DFT results

Calculations on F on O's site next to interstitial F in monoclinic HfO2 [P21/c] (charge -1, spin 1/2, on the O site with 3 Hf at a mean 2.08 Å, about C1 symmetry, nucleus: F with 3 Hf at 2.18 to 2.30 Å, 1 F at 2.23 Å and 1 O at 2.39 Å, part of the defect, 2.3 Å from the atom with the most spin) with HSE (remark: in a test radical the isotropic part was over 25% off the all-electron value) yield a smallest-magnitude principal value of the ¹⁹F hyperfine tensor of 0.15 MHz, a ¹⁹F principal hyperfine coupling constant (intermediate in magnitude) of 0.90 MHz, a largest-magnitude ¹⁹F HFC tensor principal component of 15.3 MHz and a core-polarization contribution to the isotropic ¹⁹F hyperfine constant of -1.87 MHz. With HSE, we obtain for a complex of O in an interstitial position and F in an interstitial position (Oᵢ–Fᵢ) in 4H-SiC (4H polytype, charge 0, spin 1/2, about Cs symmetry, nucleus: F with 2 Si at 1.80 to 2.06 Å, part of the defect, 2.09 Å from the atom with the most spin) (remark: this charge is never the stable one; in a test radical the isotropic part was over 25% off the all-electron value) a smallest-magnitude principal value of the ¹⁹F hyperfine tensor of 110 MHz, a ¹⁹F principal hyperfine coupling constant (intermediate in magnitude) of 114 MHz, a largest-magnitude ¹⁹F HFC tensor principal component of 310 MHz and a core-polarization contribution to the isotropic ¹⁹F hyperfine constant of -41.8 MHz.